First-principles data

- aluminium diboride (AlB2) (P6/mmm): PBEsol, at 300 K with vibrations volume at 300 K with vibrations by PBEsol 8.62 Å³ per atom